Calculated properties

Crystal; Space group; System; Method; Remark; Result; experiment
ZrV2B6; P6/mmm; on the lattice of NbV2B6; LDA; -; density of states N(E) averaged over approximately EF ± 0.2 eV 0.354 states/eV per atom; -
LaHfRh2; P4/mmm; -; HSE06; -; K0 129 GPa; -
B7N4P3; I-4m2; -; GFN1-xTB (tight binding); -; harmonic average of the effective mass of holes over crystal directions 0.519 m_e; -
CsRbLi4BiSb; Pmm2; at 4 GPa; r²SCAN; -; calculated direct band gap 1.256 eV; -
ordered Cd0.8Hg0.2S0.6Se0.4; Imm2; -; LDA; -; electron effective mass m* 0.06 m_e; -
TiMo3CN3; Pm-3m; -; SevenNet-l3i5 (machine-learned potential); -; volume per atom 10.3 Å3/atom; -
Hf2ZrTi3N6; C2/m; -; WC; doubtful: it includes the strain energy of another functional's geometry; formation energy referenced to the R-3m phases of HfTiN2 and ZrTiN2 -0.312 meV atom⁻¹; -
MnOsAl; P4/nmm; -2% uniaxial strain along [100]; r²SCAN; -; volume per atom 12.4 Å3/atom; -
IrAgCu3; Cm; +2.4% biaxial strain in the (001) plane; SOGGA11; -; volume per atom 14.5 Å3/atom; -
In4Al2PAs5; P3m1; -; PBEsol+D3(BJ); -; calculated direct band gap 0.460 eV; -
InNiSb; F-43m; -; vdW-DF3-opt2; -; "single-crystal elastic constant C44 28.23 GPa; Hill-averaged Poisson ratio 0.330; vL (polycrystal) 4.034 km s⁻¹; vt (polycrystal) 2.031 km s⁻¹; elastic Debye temperature θD 248.7 K"; -
AgGa2BiTe2; I-4m2; -; LDA; -; lowest zone-center optical phonon frequency (negative if imaginary) 32.07 cm^-1; -
Cu4Ni2Sn3Sb3; R32; -; PBEsol; without LO-TO splitting; maximum zone-center phonon frequency (no LO-TO splitting) 249 cm^-1; -
CdZn3S3Se; P3m1; -; r²SCAN; without LO-TO splitting; maximum zone-center phonon frequency (no LO-TO splitting) 338 cm^-1; -
LuPd2Si2; I4/mmm; -; PBEsol+SOC; -; density of states N(E) averaged over approximately EF ± 0.2 eV 0.494 states/eV per atom; -
1T-manganese diselenide; -; -; LDA (VWN); -; "density of states N(E) averaged over approximately EF ± 0.2 eV 0.638 states/eV per atom; average Fermi velocity 2.502 10⁵ m/s; degree of spin polarisation around EF -31.07 %; largest on-site spin moment 2.676 Bohr magnetons"; MnSe2 (cubic, Pa-3): ordered moment 5 μB (for Mn, 4.2 K)